With TPSS, we obtain for Ni$_2$P (Fm$\bar{3}$m) an electronic DOS in a window of about ±0.2 eV centered on the Fermi energy of 0.814 states/eV per atom and a Fermi velocity averaged over the Fermi surface of 4.492 10⁵ m/s.
With r2SCAN+SOC, we obtain for YCu$_3$Al$_2$ (P6/mmm) an electronic DOS in a window of about ±0.2 eV centered on the Fermi energy of 0.416 states/eV per atom.
With mTASK, we obtain for TaZr$_2$TiN$_4$ (Cmmm) an electronic DOS in a window of about ±0.2 eV centered on the Fermi energy of 0.377 states/eV per atom.
Calculations on CaCuO2 (P4/mmm) (-0.75% uniaxial strain along [110]) with HSE06 hybrid DFT yield an electronic DOS in a window of about ±0.2 eV centered on the Fermi energy of 0.138 states/eV per atom, an energy relative to the unstrained structure of 0.707 meV/atom and an axial stress under uniaxial loading (tensile positive) of -2.578 GPa.
Calculations on HfTi$_2$ (P$\bar{6}$m2) with rev-vdW-DF2 yield an electronic DOS in a window of about ±0.2 eV centered on the Fermi energy of 1.126 states/eV per atom and a Fermi velocity averaged over the Fermi surface of 2.392 10⁵ m/s.
With MS0, we obtain for WV$_2$S$_2$Se$_4$ (Cm) (on the lattice of WMo2S2Se4) an electronic DOS in a window of about ±0.2 eV centered on the Fermi energy of 0.174 states/eV per atom, a spin polarization ratio near the Fermi energy of -10.96 % and a highest spin moment of any atom of 1.200 Bohr magnetons.
Calculations on YGaH$_6$ (R$\bar{3}$m) (+1% biaxial strain in the (0001) plane) with SCAN+rVV10 yield an electronic DOS in a window of about ±0.2 eV centered on the Fermi energy of 0.071 states/eV per atom, an energy relative to the unstrained structure of 0.708 meV/atom and a direction-averaged in-plane stress σ$_{ip}$ (positive for tension) of 1.706 GPa.
Calculations on MgIn$_2$ (Cmmm) with HSE06 hybrid DFT yield an electronic DOS in a window of about ±0.2 eV centered on the Fermi energy of 0.363 states/eV per atom.
With GGA-PBEsol, we obtain for Ta$_3$Ti$_3$Ge$_2$Si (P$\bar{6}$2m) (on the lattice of Zr3Ti3Ge2Si) an electronic DOS in a window of about ±0.2 eV centered on the Fermi energy of 0.923 states/eV per atom.
Calculations on ZrZnCu (P$\bar{6}$m2) (on the lattice of ZrAuCu) with r2SCAN meta-GGA yield an electronic DOS in a window of about ±0.2 eV centered on the Fermi energy of 0.646 states/eV per atom, a Fermi velocity averaged over the Fermi surface of 4.299 10⁵ m/s, a free-carrier plasma energy averaged over all directions of 4.667 eV, a free-carrier plasma energy in the ab plane of 3.225 eV, an intraband plasma energy for polarisation parallel to the c axis of 6.674 eV and a direction-averaged resistivity scaling figure of merit (ρ$_{0λ}$) of 11.04 10⁻¹⁶ Ω m².
With HISS, we obtain for TiNbMo$_4$ (P$\bar{3}$m1) an electronic DOS in a window of about ±0.2 eV centered on the Fermi energy of 0.682 states/eV per atom, a modulus of rigidity (Hill average) of 88.68 GPa, an isotropic Young's modulus in the Voigt–Reuss–Hill (VRH) scheme of 237.3 GPa, an elastic stiffness c11 of 383.3 GPa, an elastic stiffness c12 of 173.3 GPa and an elastic stiffness c13 of 202.8 GPa.
Calculations on Ni$_4$Zn$_3$Al (I4/mmm) with WC yield an electronic DOS in a window of about ±0.2 eV centered on the Fermi energy of 0.384 states/eV per atom.
Calculations on Ba$_2$CoAuN (P4/mmm) with SOGGA yield an electronic DOS in a window of about ±0.2 eV centered on the Fermi energy of 0.447 states/eV per atom, a modulus of rigidity (Hill average) of 32.56 GPa, an isotropic Young's modulus in the Voigt–Reuss–Hill (VRH) scheme of 84.74 GPa, an elastic stiffness c11 of 120.1 GPa, an elastic stiffness c12 of 31.38 GPa and an elastic stiffness c13 of 27.45 GPa.
With GGA-PBEsol, we obtain for Mg$_4$ZrAg (P4/mmm) an electronic DOS in a window of about ±0.2 eV centered on the Fermi energy of 0.527 states/eV per atom, a modulus of rigidity (Hill average) of 34.36 GPa, an isotropic Young's modulus in the Voigt–Reuss–Hill (VRH) scheme of 85.62 GPa, an elastic stiffness c11 of 89.78 GPa, an elastic stiffness c12 of 45.17 GPa and an elastic stiffness c13 of 44.43 GPa.
With WC+SOC, we obtain for HfLiZn (P$\bar{6}$m2) an electronic DOS in a window of about ±0.2 eV centered on the Fermi energy of 0.603 states/eV per atom and a Fermi velocity averaged over the Fermi surface of 3.424 10⁵ m/s.
Calculations on W$_4$CuAl$_3$ (P3m1) with HISS+SOC yield an electronic DOS in a window of about ±0.2 eV centered on the Fermi energy of 0.345 states/eV per atom.